| formula | symmetry | theory | energy of formation [eV per atom] |
|---|---|---|---|
| K2AgRhCl6 | P-3m1 | r2SCAN+rVV10 | -1.42 |